AlSi4C4N (P3m1), compare: mixture by PBEsol against the same mixture relaxed again -> PBEsol decomposition energy ΔE_decomp (compound minus competing-phase mixture) 23 meV/atom